DFT results

formula & symmetry & theory & result \\
\hline
EuPdI$_{4}$O$_{12}$ & No. 1 & r²SCAN & n(I 5p) per atom summed over filled states 2.2; I 5p-band center vs. E$_{F}$ (occupied states) -7.86 eV; n(O 2p) per atom summed over filled states 4.8; O 2p-band center vs. E$_{F}$ (occupied states) -5.27 eV \\
Sc$_{6}$Ni$_{5}$Sn intermetallic & No. 65 & r²SCAN & n(Sc 3d) per atom summed over filled states 1.9; Sc 3d-band center vs. E$_{F}$ (occupied states) -2.09 eV; n(Ni 3d) per atom summed over filled states 8.9; Ni 3d-band center vs. E$_{F}$ (occupied states) -1.94 eV; n(Sn 5s) per atom summed over filled states 1.4; Sn 5s-band center vs. E$_{F}$ (occupied states) -8.25 eV \\
NiSe & R-3m & r2SCAN+rVV10 & n(Ni 3d) per atom summed over filled states 8.8; Ni 3d-band center vs. E$_{F}$ (occupied states) -2.18 eV; n(Se 4p) per atom summed over filled states 4.4; Se 4p-band center vs. E$_{F}$ (occupied states) -4.26 eV \\
double perovskite Ti$_{2}$FeCaO$_{6}$ & - & r2SCAN+U & n(Fe 3d) per atom summed over filled states 6.1; iron 3d band centre (filled states only, valence band top at zero) -3.61 eV; n(Ti 3d) per atom summed over filled states 1.9; titanium 3d band centre (filled states only, valence band top at zero) -4.71 eV; n(O 2p) per atom summed over filled states 5.1; oxygen 2p band centre (filled states only, valence band top at zero) -3.84 eV \\
Y6PdZn5 & Immm & r²SCAN & n(Y 4d) per atom summed over filled states 2.4; Y 4d-band center vs. E$_{F}$ (occupied states) -1.85 eV; n(Pd 4d) per atom summed over filled states 9.3; Pd 4d-band center vs. E$_{F}$ (occupied states) -3.38 eV; n(Zn 3d) per atom summed over filled states 9.9; Zn 3d-band center vs. E$_{F}$ (occupied states) -7.24 eV \\
Fe$_{2}$YSiP & No. 107 & r²SCAN & n(Y 4d) per atom summed over filled states 2.3; Y 4d-band center vs. E$_{F}$ (occupied states) -3.22 eV; n(Fe 3d) per atom summed over filled states 6.9; Fe 3d-band center vs. E$_{F}$ (occupied states) -2.50 eV; n(Si 3p) per atom summed over filled states 3.1; Si 3p-band center vs. E$_{F}$ (occupied states) -3.85 eV \\
YAgCdCl$_{6}$ (yttrium silver cadmium chloride) & No. 163 & r2SCAN+rVV10 & n(Ag 4d) per atom summed over filled states 9.9; silver 4d band centre (filled states only, valence band top at zero) -1.36 eV; n(Y 4d) per atom summed over filled states 1.6; n(Cd 4d) per atom summed over filled states 10; cadmium 4d band centre (filled states only, valence band top at zero) -7.40 eV; n(Cl 3p) per atom summed over filled states 5.5 \\
C$_{18}$H$_{22}$N$_{4}$O$_{8}$ & No. 2 & r2SCAN+rVV10 & n(C 2p) per atom summed over filled states 2.6; carbon 2p band centre (filled states only, valence band top at zero) -5.16 eV; n(H 1s) per atom summed over filled states 0.6; hydrogen 1s band centre (filled states only, valence band top at zero) -6.85 eV; n(O 2p) per atom summed over filled states 4.7; oxygen 2p band centre (filled states only, valence band top at zero) -4.00 eV \\
Au$_{2}$CaGeSe$_{4}$ & No. 23 & r2SCAN+rVV10 & n(Au 5d) per atom summed over filled states 9.6; gold 5d band centre (filled states only, valence band top at zero) -3.22 eV; n(Ge 4s) per atom summed over filled states 1.3; germanium 4s band centre (filled states only, valence band top at zero) -9.92 eV; n(Ge 4p) per atom summed over filled states 2.3; n(Se 4p) per atom summed over filled states 4.6 \\
Ge5SbTe4 & I4/mmm & r2SCAN+rVV10 & n(Ge 4s) per atom summed over filled states 1.8; Ge 4s-band center vs. E$_{F}$ (occupied states) -7.64 eV; n(Ge 4p) per atom summed over filled states 2.3; n(Sb 5s) per atom summed over filled states 1.6; Sb 5s-band center vs. E$_{F}$ (occupied states) -9.11 eV; n(Sb 5p) per atom summed over filled states 3.1 \\
RbLa$_{2}$CuSe$_{4}$ (rubidium lanthanum copper selenide) & No. 63 & r2SCAN+rVV10 & n(Rb 4p) per atom summed over filled states 6.0; rubidium 4p band centre (filled states only, valence band top at zero) -10.68 eV; n(La 5d) per atom summed over filled states 1.8; n(La 4f) per atom summed over filled states 0.2; lanthanum 4f band centre (filled states only, valence band top at zero) -1.47 eV; n(Cu 3d) per atom summed over filled states 9.8 \\
RbSbP$_{2}$S$_{6}$ & No. 4 & r2SCAN+rVV10 & n(Rb 4p) per atom summed over filled states 6.0; rubidium 4p band centre (filled states only, valence band top at zero) -9.66 eV; n(Sb 5s) per atom summed over filled states 1.9; antimony 5s band centre (filled states only, valence band top at zero) -7.71 eV; n(Sb 5p) per atom summed over filled states 2.3; n(P 3p) per atom summed over filled states 2.9 \\